{"compound": "diamond cubic Si", "space_group": "Fd-3m", "system": "Sn on Si's site next to interstitial N, in its lowest form at each charge", "method": "r²SCAN", "relaxation volume of the defect with charge +1, electron chemical potential at the VBM [Å³]": 17.4, "V_rel (q = +1, EF = CBM) [Å³]": 14.6, "(dE_f/dε_∥)_min over orientations, (001) biaxial strain, tension positive, q = +1, EF = E_VBM [meV/%]": -218, "(dE_f/dε_∥)_max over orientations, (001) biaxial strain, tension positive, q = +1, EF = E_VBM [meV/%]": 36, "minimum ∂E_form/∂ε over orientations, uniaxial tension along [110] with lateral relaxation, charge state +1, Fermi level at Ev [meV/%]": -132, "formation energy change per unit tensile strain under [110] uniaxial stress, highest value over orientations, q = +1, EF at the valence band maximum [meV/%]": 97}
{"compound": "monoclinic HfO2", "space_group": "P21/c", "system": "Sn on Hf's site, in its lowest form at each charge", "method": "r²SCAN", "remark": "not checked against measurements", "V_rel (q = 0) [Å³]": 0.4, "strain derivative of the formation energy in charge state 0 under tensile biaxial strain in the (001) plane [meV/%]": 21, "slope of defect formation energy vs. axial tensile strain, uniaxial stress in the [100] direction, q = 0 [meV/%]": -1}
{"compound": "4H-silicon carbide", "system": "oxygen interstitial, ground-state structure at each charge state q", "method": "r²SCAN", "remark": "not checked against measurements", "relaxation volume of the defect with charge +1, electron chemical potential at the VBM [Å³]": 10.2, "V_rel (q = +1, EF = CBM) [Å³]": 10.6, "biaxial strain coefficient of the formation energy ((001) plane, tensile strain positive) in charge state +1, Fermi energy at the valence-band maximum [meV/%]": -295, "minimum ∂E_form/∂ε over orientations, uniaxial tension along [100] with lateral relaxation, charge state +1, Fermi level at Ev [meV/%]": -175, "formation energy change per unit tensile strain under [100] uniaxial stress, highest value over orientations, q = +1, EF at the valence band maximum [meV/%]": -4}
{"compound": "alpha-quartz silica", "space_group": "P3₂21, #154", "system": "arsenic on the oxygen site, ground-state structure at each charge state q", "method": "HSE06", "remark": "the spin is unsure; not checked against measurements", "relaxation volume of the defect with charge +1, electron chemical potential at the VBM [Å³]": 15.9, "V_rel (q = +1, EF = CBM) [Å³]": 32.7, "biaxial strain coefficient of the formation energy ((001) plane, tensile strain positive) in charge state +1, Fermi energy at the valence-band maximum [meV/%]": -43, "minimum ∂E_form/∂ε over orientations, uniaxial tension along [100] with lateral relaxation, charge state +1, Fermi level at Ev [meV/%]": -90, "formation energy change per unit tensile strain under [100] uniaxial stress, highest value over orientations, q = +1, EF at the valence band maximum [meV/%]": 21}
{"compound": "gallium nitride (GaN)", "system": "antisite gallium on the nitrogen sublattice, ground-state structure at each charge state q", "method": "HSE06", "remark": "not checked against measurements", "relaxation volume of the defect with charge -1, electron chemical potential at the VBM [Å³]": 19.9, "V_rel (q = -1, EF = CBM) [Å³]": 13.8, "biaxial strain coefficient of the formation energy ((001) plane, tensile strain positive) in charge state -1, Fermi energy at the valence-band maximum [meV/%]": -299, "minimum ∂E_form/∂ε over orientations, uniaxial tension along [100] with lateral relaxation, charge state -1, Fermi level at Ev [meV/%]": -149, "formation energy change per unit tensile strain under [100] uniaxial stress, highest value over orientations, q = -1, EF at the valence band maximum [meV/%]": -78}
{"compound": "aluminum nitride (AlN)", "system": "tungsten interstitial, at the energy minimum of the migration path", "method": "HSE06", "remark": "not checked against measurements", "relaxation volume of the defect with charge +2, electron chemical potential at the VBM [Å³]": 15.8, "V_rel (q = +2, EF = CBM) [Å³]": 29.8}
{"compound": "corundum (alumina)", "system": "defect pair of carbon on the aluminum site and nitrogen on the oxygen site, ground-state structure at each charge state q", "method": "DD-r2SCAN", "remark": "not checked against measurements", "relaxation volume of the defect with charge -2, electron chemical potential at the VBM [Å³]": 10.9, "V_rel (q = -2, EF = CBM) [Å³]": -5.2, "biaxial strain coefficient of the formation energy ((001) plane, tensile strain positive) in charge state -2, Fermi energy at the valence-band maximum [meV/%]": -444, "minimum ∂E_form/∂ε over orientations, uniaxial tension along [100] with lateral relaxation, charge state -2, Fermi level at Ev [meV/%]": -191, "formation energy change per unit tensile strain under [100] uniaxial stress, highest value over orientations, q = -2, EF at the valence band maximum [meV/%]": -92}
{"compound": "IGZO (InGaZnO₄)", "space_group": "P2/m, #10", "system": "defect pair of tungsten on the indium site and a zinc monovacancy, cation-ordered cell, minimum-energy defect configuration for every charge state", "method": "r²SCAN", "remark": "not checked against measurements", "relaxation volume of the defect with charge +1, electron chemical potential at the VBM [Å³]": -3.1, "V_rel (q = +1, EF = CBM) [Å³]": 0.1, "biaxial strain coefficient of the formation energy ((001) plane, tensile strain positive) in charge state +1, Fermi energy at the valence-band maximum [meV/%]": 95, "strain sensitivity of the charged-state formation energy at the VBM, q = +1, uniaxial tensile stress along [100], signed per unit tensile strain [meV/%]": -14}